Computed values

intermetallic La$_2$ScIn$_2$ (space group C2/m) was studied in r²SCAN, where its G equals 24.3 GPa, its Young's modulus equals 62.7 GPa, its Poisson ratio equals 0.29, its calculated density equals 5.86 g/cc, its bulk modulus (K) equals 48.4 GPa and its elastic anisotropy (universal index) equals 1.0.